Simulation summary

Calculations on aqueous [Y(C2H3O2)2(H2O)5]⁺ (tricapped trigonal prismatic, singlet, ligand bound by 4 carboxyl O; ligand, in any protonation state: acetate) with B3LYP-D4/C-PCM with no outer waters yield an Y–O(carboxy) bond length, shortest of 2.411 Å, a longest Y–O(carboxyl) bond length of 2.456 Å, a shortest Y–OH2 bond length of 2.431 Å and a greatest yttrium–oxygen bond length to an aqua ligand of 2.469 Å.